Compound & Symmetry & System & Method & Remark & Result \\
\hline
Y3LaSi4 & Cm, monoclinic & Cm order with 39% unlike pairs & HSE06 & - & theoretical band gap Eg 0.00 eV \\
TiFe3Al2 & P4/mmm & - & PBEsol & - & net magnetization 0.22 Bohr magnetons per atom \\
Zn3Se2Te & I-4m2, tetragonal & +2% uniaxial strain along [100] & r²SCAN & - & photon energy at which the absorption coefficient reaches 10 μm⁻¹ 2.975 eV; optical reflectivity at a wavelength of 589 nm 23.60 %; optical constant n at 589 nm 2.877; k at 589 nm 0.176; optical constant n at 193 nm 1.815; k at 193 nm 2.153 \\
Mn2UGe2 & I4/mmm, tetragonal & +3.6% biaxial strain in the (001) plane & r²SCAN & doubtful & strain-induced change in total energy 21.49 meV atom⁻¹; ⟨σ∥⟩ (tension positive) 4.868 GPa \\
RuMo2Te4 & P-1, triclinic & - & BEEF-vdW & doubtful: the gap is so narrow that the bands may be crossed or inverted & theoretical band gap Eg 0.12 eV \\
Al4Ta2Zr & I4/mmm, tetragonal & - & HSE06 & - & mean density of states in a window of roughly ±0.2 eV centred on EF 0.211 states/eV per atom \\
Au2SnSb2 & R-3m & -3% biaxial strain in the (0001) plane & PBEsol & - & mean density of states in a window of roughly ±0.2 eV centred on EF 0.471 states/eV per atom; strain-induced change in total energy 4.489 meV atom⁻¹; ⟨σ∥⟩ (tension positive) -1.110 GPa \\
PtFe3 & Immm, orthorhombic & - & PET-OMat-S (machine-learned potential) & - & lowest optical phonon frequency at Γ (imaginary shown as negative) 97.61 cm-1 \\